intermetallic Lu3Ir3Ga8 in Immm, #71, r2SCAN structure, axes a < b < c by HSE06 → ballistic-limit conductance per cross-sectional area, current crossing the (001) plane 0.232 ×10¹⁵ S/m², ballistic-limit conductance per cross-sectional area, current crossing the (100) plane 0.419 ×10¹⁵ S/m², ballistic-limit conductance per cross-sectional area, current crossing the (010) plane 0.328 ×10¹⁵ S/m², ballistic-limit conductance per cross-sectional area, current crossing the (110) plane 0.405 ×10¹⁵ S/m², ballistic-limit conductance per cross-sectional area, current crossing the (101) plane 0.404 ×10¹⁵ S/m², ballistic-limit conductance per cross-sectional area, current crossing the (011) plane 0.315 ×10¹⁵ S/m²
intermetallic YHg3 in P6_3/mmc, #194, r2SCAN structure by LAK → ballistic-limit conductance per cross-sectional area, current crossing the (0001) plane 0.527 ×10¹⁵ S/m², ballistic-limit conductance per cross-sectional area, current crossing the (10-10) plane 0.532 ×10¹⁵ S/m², ballistic-limit conductance per cross-sectional area, current crossing the (11-20) plane 0.549 ×10¹⁵ S/m², ballistic-limit conductance per cross-sectional area, current crossing the (10-11) plane 0.540 ×10¹⁵ S/m²
SrPd2P2 in I4/mmm, r2SCAN structure by HSE06 → ballistic-limit conductance per cross-sectional area, current crossing the (001) plane 0.624 ×10¹⁵ S/m², ballistic-limit conductance per cross-sectional area, current crossing the (100) plane 0.479 ×10¹⁵ S/m², ballistic-limit conductance per cross-sectional area, current crossing the (110) plane 0.482 ×10¹⁵ S/m², ballistic-limit conductance per cross-sectional area, current crossing the (101) plane 0.514 ×10¹⁵ S/m², ballistic-limit conductance per cross-sectional area, current crossing the (111) plane 0.497 ×10¹⁵ S/m²
Pt3Tl2 in P63/mmc, r2SCAN structure by r²SCAN → ballistic-limit conductance per cross-sectional area, current crossing the (0001) plane 0.0808 ×10¹⁵ S/m², ballistic-limit conductance per cross-sectional area, current crossing the (10-10) plane 0.0929 ×10¹⁵ S/m², ballistic-limit conductance per cross-sectional area, current crossing the (11-20) plane 0.0951 ×10¹⁵ S/m², ballistic-limit conductance per cross-sectional area, current crossing the (10-11) plane 0.0984 ×10¹⁵ S/m²
niobium platinum germanide (NbPtGe) in Pnma, #62, r2SCAN structure, axes b < a < c by r2SCAN with spin–orbit coupling → ballistic-limit conductance per cross-sectional area, current crossing the (111) plane 0.316 ×10¹⁵ S/m²
intermetallic Li2Pt in P6/mmm, #191 by r2SCAN (VASP) (remark: not checked against measurements; the lattice has imaginary phonons at 295 K in one or more functionals) → ballistic-limit conductance per cross-sectional area, current crossing the (0001) plane 0.872 ×10¹⁵ S/m², ballistic-limit conductance per cross-sectional area, current crossing the (10-10) plane 0.324 ×10¹⁵ S/m², ballistic-limit conductance per cross-sectional area, current crossing the (11-20) plane 0.317 ×10¹⁵ S/m², ballistic-limit conductance per cross-sectional area, current crossing the (10-11) plane 0.725 ×10¹⁵ S/m², ballistic conductance per area, mean over all planes 0.563 ×10¹⁵ S/m²
lutetium palladium germanide (LuPd2Ge) in Pnma, #62, r2SCAN structure, axes c < b < a by LAK → ballistic-limit conductance per cross-sectional area, current crossing the (111) plane 0.224 ×10¹⁵ S/m²
4H-Ag by TASK (remark: not checked against measurements) → ballistic-limit conductance per cross-sectional area, current crossing the (0001) plane 0.856 ×10¹⁵ S/m², ballistic-limit conductance per cross-sectional area, current crossing the (10-10) plane 0.865 ×10¹⁵ S/m², ballistic-limit conductance per cross-sectional area, current crossing the (11-20) plane 0.916 ×10¹⁵ S/m², ballistic-limit conductance per cross-sectional area, current crossing the (10-11) plane 0.867 ×10¹⁵ S/m², ballistic conductance per area, mean over all planes 0.878 ×10¹⁵ S/m²
titanium phosphide (Ti4P3) in I-43d, #220, r2SCAN structure by r²SCAN → ballistic-limit conductance per cross-sectional area, current crossing the (001) plane 0.461 ×10¹⁵ S/m², ballistic-limit conductance per cross-sectional area, current crossing the (110) plane 0.450 ×10¹⁵ S/m², ballistic-limit conductance per cross-sectional area, current crossing the (111) plane 0.466 ×10¹⁵ S/m²
intermetallic BaAu5 in P6/mmm, #191, r2SCAN structure by r2SCAN with spin–orbit coupling → ballistic-limit conductance per cross-sectional area, current crossing the (0001) plane 0.596 ×10¹⁵ S/m², ballistic-limit conductance per cross-sectional area, current crossing the (10-10) plane 0.411 ×10¹⁵ S/m², ballistic-limit conductance per cross-sectional area, current crossing the (11-20) plane 0.430 ×10¹⁵ S/m², ballistic-limit conductance per cross-sectional area, current crossing the (10-11) plane 0.557 ×10¹⁵ S/m²
intermetallic ZrSn2 in Fddd, #70, r2SCAN structure, axes a < b < c by r2SCAN with spin–orbit coupling → ballistic-limit conductance per cross-sectional area, current crossing the (001) plane 0.367 ×10¹⁵ S/m², ballistic-limit conductance per cross-sectional area, current crossing the (100) plane 0.450 ×10¹⁵ S/m², ballistic-limit conductance per cross-sectional area, current crossing the (010) plane 0.387 ×10¹⁵ S/m², ballistic-limit conductance per cross-sectional area, current crossing the (110) plane 0.433 ×10¹⁵ S/m², ballistic-limit conductance per cross-sectional area, current crossing the (101) plane 0.426 ×10¹⁵ S/m², ballistic-limit conductance per cross-sectional area, current crossing the (011) plane 0.409 ×10¹⁵ S/m²
zirconium copper silicide (Zr3Cu4Si6) in I4/mmm, #139, r2SCAN structure by r²SCAN → ballistic-limit conductance per cross-sectional area, current crossing the (001) plane 0.169 ×10¹⁵ S/m², ballistic-limit conductance per cross-sectional area, current crossing the (100) plane 0.365 ×10¹⁵ S/m², ballistic-limit conductance per cross-sectional area, current crossing the (110) plane 0.340 ×10¹⁵ S/m², ballistic-limit conductance per cross-sectional area, current crossing the (101) plane 0.364 ×10¹⁵ S/m², ballistic-limit conductance per cross-sectional area, current crossing the (111) plane 0.339 ×10¹⁵ S/m²
Y5Al3C4 in P4/mbm, r2SCAN structure by PBEsol → ballistic-limit conductance per cross-sectional area, current crossing the (001) plane 0.309 ×10¹⁵ S/m², ballistic-limit conductance per cross-sectional area, current crossing the (100) plane 0.196 ×10¹⁵ S/m², ballistic-limit conductance per cross-sectional area, current crossing the (110) plane 0.207 ×10¹⁵ S/m², ballistic-limit conductance per cross-sectional area, current crossing the (101) plane 0.303 ×10¹⁵ S/m², ballistic-limit conductance per cross-sectional area, current crossing the (111) plane 0.296 ×10¹⁵ S/m²
intermetallic CaNiGa2 in Cmcm, #63, r2SCAN structure, axes a < c < b by PBEsol → ballistic-limit conductance per cross-sectional area, current crossing the (001) plane 0.677 ×10¹⁵ S/m², ballistic-limit conductance per cross-sectional area, current crossing the (100) plane 0.618 ×10¹⁵ S/m², ballistic-limit conductance per cross-sectional area, current crossing the (010) plane 0.435 ×10¹⁵ S/m², ballistic-limit conductance per cross-sectional area, current crossing the (110) plane 0.606 ×10¹⁵ S/m², ballistic-limit conductance per cross-sectional area, current crossing the (101) plane 0.637 ×10¹⁵ S/m², ballistic-limit conductance per cross-sectional area, current crossing the (011) plane 0.638 ×10¹⁵ S/m²
calcium zinc germanide (CaZnGe) in P6_3/mmc, #194, r2SCAN structure by PBEsol → ballistic-limit conductance per cross-sectional area, current crossing the (0001) plane 0.0954 ×10¹⁵ S/m², ballistic-limit conductance per cross-sectional area, current crossing the (10-10) plane 0.0990 ×10¹⁵ S/m², ballistic-limit conductance per cross-sectional area, current crossing the (11-20) plane 0.100 ×10¹⁵ S/m², ballistic-limit conductance per cross-sectional area, current crossing the (10-11) plane 0.101 ×10¹⁵ S/m²
intermetallic HgIn in R-3m, #166, r2SCAN structure by r2SCAN with spin–orbit coupling → ballistic-limit conductance per cross-sectional area, current crossing the (0001) plane 0.948 ×10¹⁵ S/m², ballistic-limit conductance per cross-sectional area, current crossing the (10-10) plane 0.858 ×10¹⁵ S/m², ballistic-limit conductance per cross-sectional area, current crossing the (11-20) plane 0.835 ×10¹⁵ S/m², ballistic-limit conductance per cross-sectional area, current crossing the (10-11) plane 0.868 ×10¹⁵ S/m²
calcium copper germanide (CaCu2Ge2) in I4/mmm, #139 by RPBE (remark: not checked against measurements) → ballistic-limit conductance per cross-sectional area, current crossing the (001) plane 0.697 ×10¹⁵ S/m², ballistic-limit conductance per cross-sectional area, current crossing the (100) plane 0.519 ×10¹⁵ S/m², ballistic-limit conductance per cross-sectional area, current crossing the (110) plane 0.520 ×10¹⁵ S/m², ballistic-limit conductance per cross-sectional area, current crossing the (101) plane 0.554 ×10¹⁵ S/m², ballistic-limit conductance per cross-sectional area, current crossing the (111) plane 0.535 ×10¹⁵ S/m², ballistic conductance per area, mean over all planes 0.585 ×10¹⁵ S/m²
LaRu3B2 in P6/mmm, r2SCAN structure by HSE06 → ballistic-limit conductance per cross-sectional area, current crossing the (0001) plane 0.790 ×10¹⁵ S/m², ballistic-limit conductance per cross-sectional area, current crossing the (10-10) plane 0.629 ×10¹⁵ S/m², ballistic-limit conductance per cross-sectional area, current crossing the (11-20) plane 0.632 ×10¹⁵ S/m², ballistic-limit conductance per cross-sectional area, current crossing the (10-11) plane 0.779 ×10¹⁵ S/m²
lutetium telluride (Lu7Te) in Cmcm, #63, r2SCAN structure, axes a < b < c by PBEsol (remark: a lower, magnetic state may exist) → ballistic-limit conductance per cross-sectional area, current crossing the (001) plane 0.176 ×10¹⁵ S/m², ballistic-limit conductance per cross-sectional area, current crossing the (100) plane 0.424 ×10¹⁵ S/m², ballistic-limit conductance per cross-sectional area, current crossing the (010) plane 0.171 ×10¹⁵ S/m², ballistic-limit conductance per cross-sectional area, current crossing the (110) plane 0.410 ×10¹⁵ S/m², ballistic-limit conductance per cross-sectional area, current crossing the (101) plane 0.417 ×10¹⁵ S/m², ballistic-limit conductance per cross-sectional area, current crossing the (011) plane 0.174 ×10¹⁵ S/m²
titanium osmium germanide (TiOsGe) in Ima2, #46, r2SCAN structure, axes c < a < b by LAK → ballistic-limit conductance per cross-sectional area, current crossing the (111) plane 0.157 ×10¹⁵ S/m²
platinum tin phosphide (Pt5SnP) in P4/mmm, #123, r2SCAN structure by PBEsol (remark: the lattice has imaginary phonons at 295 K in one or more functionals) → ballistic-limit conductance per cross-sectional area, current crossing the (001) plane 0.476 ×10¹⁵ S/m², ballistic-limit conductance per cross-sectional area, current crossing the (100) plane 0.364 ×10¹⁵ S/m², ballistic-limit conductance per cross-sectional area, current crossing the (110) plane 0.397 ×10¹⁵ S/m², ballistic-limit conductance per cross-sectional area, current crossing the (101) plane 0.424 ×10¹⁵ S/m², ballistic-limit conductance per cross-sectional area, current crossing the (111) plane 0.419 ×10¹⁵ S/m²
rhodium antimonide (RhSb) in Pnma, #62, r2SCAN structure, axes b < a < c by r2SCAN with spin–orbit coupling → ballistic-limit conductance per cross-sectional area, current crossing the (111) plane 0.357 ×10¹⁵ S/m²
cubic RhSi in P2_13, #198 by HSE06 (remark: not checked against measurements) → ballistic-limit conductance per cross-sectional area, current crossing the (001) plane 0.0782 ×10¹⁵ S/m², ballistic-limit conductance per cross-sectional area, current crossing the (110) plane 0.0804 ×10¹⁵ S/m², ballistic-limit conductance per cross-sectional area, current crossing the (111) plane 0.0812 ×10¹⁵ S/m², ballistic conductance per area, mean over all planes 0.0803 ×10¹⁵ S/m²
lanthanum ruthenium boride (La3Ru8B6) in Fmmm, #69, r2SCAN structure, axes a < b < c by r²SCAN → ballistic-limit conductance per cross-sectional area, current crossing the (111) plane 0.543 ×10¹⁵ S/m²
L12 Pt3Sn in Pm-3m, r2SCAN structure by r²SCAN (remark: the lattice has imaginary phonons at 295 K in one or more functionals) → ballistic-limit conductance per cross-sectional area, current crossing the (001) plane 0.211 ×10¹⁵ S/m², ballistic-limit conductance per cross-sectional area, current crossing the (110) plane 0.239 ×10¹⁵ S/m², ballistic-limit conductance per cross-sectional area, current crossing the (111) plane 0.242 ×10¹⁵ S/m²
PdBi2 in I4/mmm, r2SCAN structure by PBEsol (remark: without dispersion, so weakly bound layers or chains may lie too far apart; the lattice has imaginary phonons at 295 K in one or more functionals) → ballistic-limit conductance per cross-sectional area, current crossing the (001) plane 0.551 ×10¹⁵ S/m², ballistic-limit conductance per cross-sectional area, current crossing the (100) plane 0.595 ×10¹⁵ S/m², ballistic-limit conductance per cross-sectional area, current crossing the (110) plane 0.640 ×10¹⁵ S/m², ballistic-limit conductance per cross-sectional area, current crossing the (101) plane 0.603 ×10¹⁵ S/m², ballistic-limit conductance per cross-sectional area, current crossing the (111) plane 0.640 ×10¹⁵ S/m²
Chevrel-phase AgMo6Se8, r2SCAN structure by r2SCAN with spin–orbit coupling → ballistic-limit conductance per cross-sectional area, current crossing the (0001) plane 0.191 ×10¹⁵ S/m², ballistic-limit conductance per cross-sectional area, current crossing the (10-10) plane 0.179 ×10¹⁵ S/m², ballistic-limit conductance per cross-sectional area, current crossing the (11-20) plane 0.175 ×10¹⁵ S/m², ballistic-limit conductance per cross-sectional area, current crossing the (10-11) plane 0.179 ×10¹⁵ S/m²
B2 NiAl in Pm-3m by r2SCAN (VASP) (remark: not checked against measurements) → ballistic-limit conductance per cross-sectional area, current crossing the (001) plane 0.985 ×10¹⁵ S/m², ballistic-limit conductance per cross-sectional area, current crossing the (110) plane 1.03 ×10¹⁵ S/m², ballistic-limit conductance per cross-sectional area, current crossing the (111) plane 1.08 ×10¹⁵ S/m², ballistic conductance per area, mean over all planes 1.03 ×10¹⁵ S/m²
intermetallic RbGa7 in R-3m, #166, r2SCAN structure by LAK → ballistic-limit conductance per cross-sectional area, current crossing the (0001) plane 0.0431 ×10¹⁵ S/m², ballistic-limit conductance per cross-sectional area, current crossing the (10-10) plane 0.167 ×10¹⁵ S/m², ballistic-limit conductance per cross-sectional area, current crossing the (11-20) plane 0.169 ×10¹⁵ S/m², ballistic-limit conductance per cross-sectional area, current crossing the (10-11) plane 0.163 ×10¹⁵ S/m²
intermetallic LaPdCd2 in Cmcm, #63, r2SCAN structure, axes a < c < b by LAK → ballistic-limit conductance per cross-sectional area, current crossing the (001) plane 0.297 ×10¹⁵ S/m², ballistic-limit conductance per cross-sectional area, current crossing the (100) plane 0.441 ×10¹⁵ S/m², ballistic-limit conductance per cross-sectional area, current crossing the (010) plane 0.209 ×10¹⁵ S/m², ballistic-limit conductance per cross-sectional area, current crossing the (110) plane 0.420 ×10¹⁵ S/m², ballistic-limit conductance per cross-sectional area, current crossing the (101) plane 0.418 ×10¹⁵ S/m², ballistic-limit conductance per cross-sectional area, current crossing the (011) plane 0.276 ×10¹⁵ S/m²
intermetallic SrSn4 in Cmcm, #63, r2SCAN structure, axes a < c < b by r2SCAN with spin–orbit coupling → ballistic-limit conductance per cross-sectional area, current crossing the (111) plane 0.506 ×10¹⁵ S/m²
LuPtGa in Pnma, r2SCAN structure, axes b < a < c by HSE06 → ballistic-limit conductance per cross-sectional area, current crossing the (001) plane 0.379 ×10¹⁵ S/m², ballistic-limit conductance per cross-sectional area, current crossing the (100) plane 0.581 ×10¹⁵ S/m², ballistic-limit conductance per cross-sectional area, current crossing the (010) plane 0.511 ×10¹⁵ S/m², ballistic-limit conductance per cross-sectional area, current crossing the (110) plane 0.561 ×10¹⁵ S/m², ballistic-limit conductance per cross-sectional area, current crossing the (101) plane 0.535 ×10¹⁵ S/m², ballistic-limit conductance per cross-sectional area, current crossing the (011) plane 0.487 ×10¹⁵ S/m²